According to mBEEF, Ti2CoRuGe2 [Pmc2_1, orthorhombic] has a formation energy of -0.7 eV per atom.